DFT results

Formula, Theory, Remark, Activation barrier relative to the adsorbed reactant [eV], "Ea,app (from the gas-phase reactant) [eV]"
surface reaction Si2Cl6* → SiCl2SiCl3* + Cl* on the Si-terminated IrSi(011) surface (axes b < a < c), rev-vdW-DF2, this method missed its lab check, 0.68, 0.12